Computed values

1. In2Ga4NSb5 (No. 156): DFT-PBEsol lattice parameter along the a axis 4.243 Å, c-axis length 21.23 Å, ρ 5.675 g/cm^3, mean nearest-neighbor separation 2.524 Å